First-principles data

With r2SCAN+D3(BJ), we obtain for trigonal HfSTe7Zr3 [P3m1] (at 6 GPa) a near-Fermi-level density of states (DOS, window half-width ≈ 0.4 eV) of 0.287 states/eV per atom.
Calculations on tetragonal InMgSbSn [P4mm] (on the lattice of MgInSnBi) with BLYP yield a calculated electronic band gap of 0.00 eV.
With DFT (PBEsol), we obtain for tetragonal Ga4ScTa2 [I4/mmm] an atomic volume of 16.9 A^3/atom.
Calculations on tetragonal GaHfRh6 [P4/mmm] with HSE06 hybrid DFT yield a calculated electronic band gap of 0.00 eV.
With RPA@r2SCAN, we obtain for monoclinic CaO4Sr [C2] a heat of formation of -2.17 eV atom⁻¹.
Calculations on MoIr5 [Cmmm] with BEEF-vdW yield an atomic volume of 14.8 A^3/atom.
With rVV10, we obtain for rhombohedral ClHSTi [R3m] a heat of formation of -1.19 eV atom⁻¹.
With PBEsol0, we obtain for 4H-germanium (+1.5% shear strain between [0001] and [11-20]) a calculated direct gap Eg,dir of 1.042 eV.
Calculations on trigonal Al5AsGaP5 [P3m1] (-3.6% biaxial strain in the (0001) plane) with DFT (PBEsol) yield an average electron effective mass of 0.31 m_e.
Calculations on Co5Al [P-62m] (-2% biaxial strain in the (0001) plane) with r2SCAN meta-GGA yield a calculated electronic band gap of 0.00 eV.
With WC, we obtain for monoclinic Ca2Ga4LaSi4Y [C2/m] a near-Fermi-level density of states (DOS, window half-width ≈ 0.4 eV) of 0.353 states/eV per atom.
With DFT-LDA, we obtain for trigonal CoFeMn2Ni2 [P3m1] a near-Fermi-level density of states (DOS, window half-width ≈ 0.2 eV) of 1.369 states/eV per atom, a spin polarization ratio near the Fermi energy of -35.19 % and a largest local magnetic moment (spin contribution) of 3.241 μB.
Calculations on tetragonal Al8Au [I4/mmm] with SG4 yield a near-Fermi-level density of states (DOS, window half-width ≈ 0.2 eV) of 0.333 states/eV per atom.
With MACE-MPA-0 (machine-learned potential), we obtain for cubic Mn2Sc [Fd-3m] (on the lattice of ScOs2) an aggregate compressional wave velocity VP of 4.128 km s⁻¹, a vt (polycrystal) of 2.745 km s⁻¹ and a Debye temperature from elastic constants of 348.6 K.
Calculations on cubic BaH6Si [Fm-3m] with PET-MAD-S 1.6 (machine-learned potential) yield a heat of formation of -0.12 eV atom⁻¹.
With r2SCAN meta-GGA, we obtain for monoclinic Co2Ni3Pd2 [Cm] a net magnetic moment μ of 0.98 μB per atom.